crystal  symmetry  theory  bulk modulus B [GPa]  measured
Ba4TiAs4  P-43n  r2SCAN+rVV10  42  -
La4CuTe3  Cmmm  r2SCAN+rVV10  57  -
CaGeN  P4/nmm  DFT-r2SCAN  89  -
FrLi2P  Pmmn  r2SCAN+rVV10  23  -
In2TeSe  P-6m2  r2SCAN+rVV10  25  -
HfTiCu  P4/nmm  DFT-r2SCAN  129  -
Sr3Pt2Zn3  Cmcm  DFT-r2SCAN  48  -
Rh2IrPt9  P4/mmm  DFT-r2SCAN  265  -
Mg (magnesium)  R-3m  DFT-r2SCAN  39  Mg (hcp, P63/mmc): bulk modulus = 35.4 GPa (polycrystal)
Sr4Pd  I4/mmm  r2SCAN+rVV10  17  -
C15 CaPt2  Fd-3m  DFT-r2SCAN  148  -
Zr6ZnSb2  P-62m  DFT-r2SCAN  116  -
RbAu(IO3)4  C2  DFT-r2SCAN  21  -
half-Heusler TaFeSb  F-43m  DFT-r2SCAN  190  -
Sc6Ru5Ag  Immm  DFT-r2SCAN  140  -
CoPt3Te8  C2/m  r2SCAN+rVV10  54  -
GdCuW2O8  P-1  DFT-r2SCAN  119  -
HfNiRhIn  F-43m  DFT-r2SCAN  173  -
Sr2RuIrO6  R-3  DFT-r2SCAN  190  -
HfTi2AlN  Cmcm  DFT-r2SCAN  155  -
Cd2ZnO3  Imm2  DFT-r2SCAN  119  -
ScCuIn2  Cmcm  DFT-r2SCAN  85  -
Ru2ZnB2  Cmmm  DFT-r2SCAN  217  -
TlSn2Br5  I4/mcm  r2SCAN+rVV10  19  -